{"formula": "polar orthorhombic (Pca21) HfO2 with Al on 12.5% of the cation sites and compensating vacancies on 3.12% of the O sites", "case": "(111) film at -2% biaxial strain, one quasi-random Hf28Al4O62 cell", "xc": "r2SCAN+rVV10", "remark": "not checked against measurements; a more distorted form of the stress-free polar phase is lower", "mean static relative permittivity at constant strain": 22.7, "film k value (static, out-of-plane, fixed strain)": 25.8, "mean electronic dielectric constant": 4.53, "low-frequency dielectric constant along [100], the long axis, at constant strain": 17.6, "ε_b at fixed strain (static)": 23.0, "static relative permittivity ε_r along the polar c-axis at constant strain": 27.6}
{"formula": "yttrium-doped HfO₂ in the polar Pca2_1 phase, Y on 6.25% of cation sites with compensating V_O on 1.56% of O sites", "case": "(001)-oriented film at -1% biaxial strain, single Hf₃₀Y₂O₆₃ special quasirandom structure", "xc": "r2SCAN+rVV10", "remark": "not checked against measurements", "mean static relative permittivity at constant strain": 20.3, "film k value (static, out-of-plane, fixed strain)": 21.6, "mean electronic dielectric constant": 4.67, "low-frequency dielectric constant along [100], the long axis, at constant strain": 18.0, "ε_b at fixed strain (static)": 21.2, "static relative permittivity ε_r along the polar c-axis at constant strain": 21.6}
{"formula": "HfO₂ in the tetragonal P42/nmc structure with Er replacing 6.25% of the cations, charge-balanced by vacancies on 1.56% of the O sites", "case": "0% biaxial strain relative to the polar phase's (111) plane, lowest-energy orientation for this phase, one Hf₃₀Er₂O₆₃ SQS cell", "xc": "r2SCAN+rVV10", "remark": "this method missed its lab check; the tetragonal cell is distorted, and is tetragonal only on average", "mean static relative permittivity at constant strain": 32.5, "static κ normal to the film at fixed strain, fourfold axis about 55° off the film normal": 29.1, "minimum principal static dielectric constant (clamped, constant strain)": 20.6, "intermediate principal component of the static permittivity tensor (clamped)": 32.5, "maximum principal value of the clamped static dielectric tensor (constant strain)": 44.4}
{"formula": "monoclinic ZrO₂ (P21/c) alloyed with Si at 18.8% of the metal sites", "case": "0 GPa, Zr₂₆Si₆O₆₄ quasirandom supercell, single configuration", "xc": "HSE06", "remark": "a more distorted form of the stress-free monoclinic phase is lower", "mean static relative permittivity at constant strain": 20.5, "minimum principal static dielectric constant (clamped, constant strain)": 17.2, "intermediate principal component of the static permittivity tensor (clamped)": 19.8, "maximum principal value of the clamped static dielectric tensor (constant strain)": 24.4}
{"formula": "monoclinic ZrO₂ (P21/c) alloyed with Te at 6.25% of the metal sites", "case": "0 GPa, Zr₃₀Te₂O₆₄ quasirandom supercell, single configuration", "xc": "PBEsol", "mean static relative permittivity at constant strain": 21.9, "minimum principal static dielectric constant (clamped, constant strain)": 18.4, "intermediate principal component of the static permittivity tensor (clamped)": 23.2, "maximum principal value of the clamped static dielectric tensor (constant strain)": 24.0}
{"formula": "polar orthorhombic (space group No. 29) ZrO₂ co-substituted with La (6.25% of cation sites) and Ce (3.12% of cation sites) plus compensating O-site vacancies (1.56% of O sites)", "case": "0 GPa, Zr₂₉La₂CeO₆₃ quasirandom supercell, single configuration", "xc": "PBEsol", "mean static relative permittivity at constant strain": 28.7, "low-frequency dielectric constant along [100], the long axis, at constant strain": 24.1, "ε_b at fixed strain (static)": 30.1, "static relative permittivity ε_r along the polar c-axis at constant strain": 31.9}
{"formula": "polar orthorhombic (Pca21) Hf0.5Zr0.5O2 with Al on 3.12% of the cation sites, Y on 3.12% of the cation sites and compensating vacancies on 1.56% of the O sites", "case": "stress-free, one quasi-random Hf15Zr15AlYO63 cell", "xc": "PBEsol", "mean static relative permittivity at constant strain": 24.4, "low-frequency dielectric constant along [100], the long axis, at constant strain": 20.6, "ε_b at fixed strain (static)": 26.4, "static relative permittivity ε_r along the polar c-axis at constant strain": 26.2}
{"formula": "Si-substituted Pca2₁ HfO₂, 6.25% of cation sites", "case": "(001)-oriented film at +1% biaxial strain, single Hf₃₀Si₂O₆₄ special quasirandom structure", "xc": "PBEsol", "remark": "not checked against measurements; the polar phase is strongly distorted", "mean static relative permittivity at constant strain": 25.5, "film k value (static, out-of-plane, fixed strain)": 27.1, "mean electronic dielectric constant": 5.01, "low-frequency dielectric constant along [100], the long axis, at constant strain": 19.9, "ε_b at fixed strain (static)": 29.4, "static relative permittivity ε_r along the polar c-axis at constant strain": 27.1}
{"formula": "monoclinic P21/c Hf₀.₅Zr₀.₅O₂ with 12.5% cation-site Ga doping and 3.12% of O sites vacant for charge compensation", "case": "+2% biaxial strain relative to the polar phase's (111) plane, lowest-energy orientation for this phase, one Hf₁₄Zr₁₄Ga₄O₆₂ SQS cell", "xc": "r2SCAN", "remark": "not checked against measurements", "mean static relative permittivity at constant strain": 19.9, "static ε_zz at fixed strain, z along the film normal, the long axis at about 55° and the twofold axis at about 55° to z, and z within the obtuse angle": 20.7, "mean electronic dielectric constant": 4.71, "minimum principal static dielectric constant (clamped, constant strain)": 17.8, "intermediate principal component of the static permittivity tensor (clamped)": 20.7, "maximum principal value of the clamped static dielectric tensor (constant strain)": 21.2}
{"formula": "Ruddlesden-Popper Sr2TiO4", "case": "(001) film at +2% biaxial strain, space group Fmm2, the ideal Ruddlesden-Popper cell's axes a ≤ b, single domain at 0 K and fixed strain", "xc": "PBEsol", "remark": "the same calculation in r2SCAN+rVV10 missed its lab check; functionals disagree on whether it's polar; the cell is polar, so this may be a frozen ferroelectric's response", "average total (electronic + ionic) dielectric constant": 280, "static out-of-plane permittivity": 17.9, "ε_s along a": 411, "ε_b(0)": 411, "static relative permittivity along the c axis": 17.9}
{"formula": "monoclinic HfO₂ (P21/c) alloyed with Zr at 25% of the metal sites", "case": "0 GPa, Hf₂₄Zr₈O₆₄ quasirandom supercell, single configuration", "xc": "HSE06", "mean static relative permittivity at constant strain": 17.5, "minimum principal static dielectric constant (clamped, constant strain)": 14.7, "intermediate principal component of the static permittivity tensor (clamped)": 18.0, "maximum principal value of the clamped static dielectric tensor (constant strain)": 19.8}
{"formula": "anatase TiO2 with 2 Sc for Ti and 2 Cl for O in 8 formula units", "case": "lowest arrangement found, stress-free, space group P1, the ideal anatase cell's axes a ≤ b, single domain at 0 K and fixed strain", "xc": "PBEsol", "remark": "the same calculation in r2SCAN+rVV10 missed its lab check", "average total (electronic + ionic) dielectric constant": 24.6, "ε_s along a": 28.2, "ε_b(0)": 38.9, "static relative permittivity along the c axis": 6.81}
{"formula": "monoclinic P21/c HfO₂ with 12.5% cation-site La doping and 3.12% of O sites vacant for charge compensation", "case": "-2% biaxial strain relative to the polar phase's (001) plane, lowest-energy orientation for this phase, one Hf₂₈La₄O₆₂ SQS cell", "xc": "PBEsol", "remark": "not checked against measurements", "mean static relative permittivity at constant strain": 19.2, "static relative permittivity perpendicular to the film plane, strain held fixed, long axis along the normal and twofold axis lying in the plane": 17.1, "mean electronic dielectric constant": 4.93, "minimum principal static dielectric constant (clamped, constant strain)": 16.9, "intermediate principal component of the static permittivity tensor (clamped)": 19.2, "maximum principal value of the clamped static dielectric tensor (constant strain)": 21.3}
{"formula": "HfO₂ in the tetragonal P42/nmc phase with 3.12% barium and 6.25% niobium substitution on the cation sublattice", "case": "0 GPa, Hf₂₉Nb₂BaO₆₄ quasirandom supercell, single configuration", "xc": "PBEsol", "remark": "the same calculation in r2SCAN+rVV10 missed its lab check; the tetragonal cell is distorted, and is tetragonal only on average", "mean static relative permittivity at constant strain": 32.8, "minimum principal static dielectric constant (clamped, constant strain)": 24.3, "intermediate principal component of the static permittivity tensor (clamped)": 33.9, "maximum principal value of the clamped static dielectric tensor (constant strain)": 40.2}
{"formula": "polar orthorhombic (Pca21) Hf₀.₅Zr₀.₅O₂ with Al on 6.25% of the cation sites and Ta on 6.25% of the cation sites", "case": "(001)-oriented film at -2% biaxial strain, single Hf₁₄Zr₁₄Al₂Ta₂O₆₄ special quasirandom structure", "xc": "r2SCAN+rVV10", "remark": "not checked against measurements", "mean static relative permittivity at constant strain": 21.5, "film k value (static, out-of-plane, fixed strain)": 23.5, "mean electronic dielectric constant": 4.89, "low-frequency dielectric constant along [100], the long axis, at constant strain": 18.8, "ε_b at fixed strain (static)": 22.3, "static relative permittivity ε_r along the polar c-axis at constant strain": 23.5}
{"formula": "monoclinic P21/c Hf₀.₅Zr₀.₅O₂ with 6.25% cation-site Al doping and 1.56% of O sites vacant for charge compensation", "case": "+1% biaxial strain relative to the polar phase's (001) plane, lowest-energy orientation for this phase, one Hf₁₅Zr₁₅Al₂O₆₃ SQS cell", "xc": "r2SCAN", "remark": "not checked against measurements", "mean static relative permittivity at constant strain": 18.1, "static permittivity normal to the film at fixed strain, with its long axis in the film's plane and its twofold axis in the film's plane": 20.9, "mean electronic dielectric constant": 4.58, "minimum principal static dielectric constant (clamped, constant strain)": 15.3, "intermediate principal component of the static permittivity tensor (clamped)": 18.0, "maximum principal value of the clamped static dielectric tensor (constant strain)": 21.1}
{"formula": "polar orthorhombic (Pca21) Hf0.5Zr0.5O2 with Mg on 6.25% of the cation sites and compensating vacancies on 3.12% of the O sites", "case": "stress-free, one quasi-random Hf15Zr15Mg2O62 cell", "xc": "LDA", "mean static relative permittivity at constant strain": 23.4, "low-frequency dielectric constant along [100], the long axis, at constant strain": 19.9, "ε_b at fixed strain (static)": 24.1, "static relative permittivity ε_r along the polar c-axis at constant strain": 26.1}
{"formula": "perovskite SrHfO₃ supercell of 8 formula units with 1 Sr replaced by Hf and another 1 Sr removed", "case": "lowest arrangement found, stress-free, space group Pmm2, pseudocubic axes a ≤ b ≤ c, single domain at 0 K and fixed strain", "xc": "LDA", "remark": "the same calculation in r2SCAN+rVV10 missed its lab check", "average total (electronic + ionic) dielectric constant": 28.2, "ε_s along a": 36.5, "ε_b(0)": 24.8, "static relative permittivity along the c axis": 23.3}
{"formula": "monoclinic P21/c ZrO₂ with 12.5% cation-site La doping and 3.12% of O sites vacant for charge compensation", "case": "0 GPa, Zr₂₈La₄O₆₂ quasirandom supercell, single configuration", "xc": "r2SCAN+rVV10", "mean static relative permittivity at constant strain": 21.0, "minimum principal static dielectric constant (clamped, constant strain)": 18.1, "intermediate principal component of the static permittivity tensor (clamped)": 21.5, "maximum principal value of the clamped static dielectric tensor (constant strain)": 23.3}
{"formula": "polar orthorhombic (Pca21) Hf0.5Zr0.5O2 with N on 6.25% of the anion sites and compensating vacancies on 3.12% of the O sites", "case": "stress-free, one quasi-random Hf16Zr16O58N4 cell", "xc": "LDA", "remark": "the polar phase is strongly distorted", "mean static relative permittivity at constant strain": 37.4, "low-frequency dielectric constant along [100], the long axis, at constant strain": 21.9, "ε_b at fixed strain (static)": 30.1, "static relative permittivity ε_r along the polar c-axis at constant strain": 60.3}
{"formula": "polar orthorhombic (Pca21) Hf0.5Zr0.5O2 with Ce on 18.8% of the cation sites", "case": "stress-free, one quasi-random Hf13Zr13Ce6O64 cell", "xc": "r2SCAN+rVV10", "mean static relative permittivity at constant strain": 27.5, "low-frequency dielectric constant along [100], the long axis, at constant strain": 23.0, "ε_b at fixed strain (static)": 27.8, "static relative permittivity ε_r along the polar c-axis at constant strain": 31.6}
{"formula": "tetragonal (P42/nmc) Hf0.5Zr0.5O2 with Y on 6.25% of the cation sites and compensating vacancies on 1.56% of the O sites", "case": "clamped to the polar phase's (001) plane at +2% biaxial strain, in its own lowest orientation, one quasi-random Hf15Zr15Y2O63 cell", "xc": "r2SCAN+rVV10", "remark": "this method missed its lab check; the tetragonal cell is distorted, and is tetragonal only on average", "mean static relative permittivity at constant strain": 17.7, "static ε^S_33 in the film frame, with the fourfold axis in the film plane": 19.5, "minimum principal static dielectric constant (clamped, constant strain)": 14.0, "intermediate principal component of the static permittivity tensor (clamped)": 19.0, "maximum principal value of the clamped static dielectric tensor (constant strain)": 20.1}
{"formula": "monoclinic ZrO₂ (P21/c) in which yttrium takes 12.5% of the metal sites by successively filling neighboring metal planes normal to the polar phase's c axis and is compensated by vacancies at 3.12% of the oxygen positions", "case": "no applied stress or strain, modeled with a Zr₂₈Y₄O₆₂ cell", "xc": "LDA", "mean static relative permittivity at constant strain": 18.5, "mean electronic dielectric constant": 5.09, "minimum principal static dielectric constant (clamped, constant strain)": 15.8, "intermediate principal component of the static permittivity tensor (clamped)": 19.1, "maximum principal value of the clamped static dielectric tensor (constant strain)": 20.6}
{"formula": "monoclinic (P21/c) ZrO2 with La on 12.5% of the cation sites, Ce on 6.25% of the cation sites and compensating vacancies on 3.12% of the O sites", "case": "stress-free, one quasi-random Zr26La4Ce2O62 cell", "xc": "PBEsol", "mean static relative permittivity at constant strain": 22.8, "minimum principal static dielectric constant (clamped, constant strain)": 19.9, "intermediate principal component of the static permittivity tensor (clamped)": 23.2, "maximum principal value of the clamped static dielectric tensor (constant strain)": 25.4}